Calculated properties

formula  symmetry  system  method  result
CsZr4In2Ga2  Cmmm  (010) surface plane  r2SCAN  E_surf 0.23 J/m²
ordered Hf0.125Zr0.125Ti0.75N  Fm-3m  -  r2SCAN  atomic volume 10.2 A^3/atom
Ta9W  Cmmm  -  r2SCAN+rVV10  net magnetization 0.00 μB/atom
Zr4CuAl7  R-3m  -  r2SCAN  bulk modulus 124 GPa
TiGe3O8  C2/m  -  r2SCAN  atomic volume 9.6 A^3/atom
delafossite NdCuO2  -  -  optB86b-vdW  formation energy per atom -2.36 eV atom⁻¹
RuIr4  I4/m  -  r2SCAN  G-modulus 246 GPa; Young modulus 605 GPa
InAlS3  P31c  -  r2SCAN+rVV10  density 3.49 g/cc; energy relative to the most stable decomposition products 41 meV per atom; crystal binding energy relative to isolated atoms 4.10 eV atom⁻¹
BeGa2SiN4  Pc  -  HSE06  computed minimum vertical gap between the valence and conduction bands 5.11 eV; density 4.97 g/cc
Mg4ThN4  I4/m  neutral nitrogen monovacancy  r2SCAN  vacancy-induced change in total magnetic moment 0.00 μ_B
BaNiSi  P2_13  -  r2SCAN  atomic volume 22.6 A^3/atom
Ba4Zn4Ge19  I-42m  (111) surface plane  r2SCAN  E_surf 0.74 J/m²
Y5TaWO12  P-1  -  r2SCAN  formation energy per atom -3.50 eV atom⁻¹
Ca2TeSe  Fd-3m  neutral Se vacancy, Se-rich  r2SCAN+rVV10  E_form 5.24 eV
CsIr2B2  I4/mmm  -  r2SCAN+rVV10  formation energy per atom 0.29 eV atom⁻¹
calcium nitride  P-3m1  -  r2SCAN  atomic volume 17.1 A^3/atom